LaCu2InO4 (P-3m1), +3% biaxial strain in the (0001) plane / PBEsol / strain energy 12.74 meV/atom / direction-averaged in-plane stress σ$_{ip}$ (positive for tension) 4.168 GPa